| crystal | system | theory | remark | sum of As atomic spin populations [electrons] | sum of Ge atomic spin populations [electrons] | sum of O atomic spin populations [electrons] |
|---|---|---|---|---|---|---|
| tetragonal GeO<sub>2</sub> | arsenic–vacancy complex (As<sub>Ge</sub>–V<sub>O</sub>), spin-1/2 center with charge 0, near-Cs symmetry | DD-PBE0 on HSE06 geometries | this charge is never the stable one | 0.08 | 0.46 | 0.46 |